| compound | symmetry | method | result |
|---|---|---|---|
| NaNi2S2 | P-3m1 | r2SCAN meta-GGA | crystal density 4.26 g cm⁻³; energy relative to competing phases 32 meV atom⁻¹; cohesive energy E_c 3.93 eV/atom; DOS at the Fermi level 0.56 per eV per atom |
| EuCN2 | R-3m | DFT (PBE) | crystal density 4.75 g cm⁻³; energy relative to competing phases -195 meV atom⁻¹; cohesive energy E_c 5.88 eV/atom; DOS at the Fermi level 0.05 per eV per atom |
| Li2CaCrO4 | I-42m | r²SCAN+U | crystal density 3.27 g cm⁻³; energy relative to competing phases 40 meV atom⁻¹ |
| RbAuC2 | P4/mmm | r2SCAN meta-GGA | crystal density 4.86 g cm⁻³; energy relative to competing phases 306 meV atom⁻¹; cohesive energy E_c 4.72 eV/atom |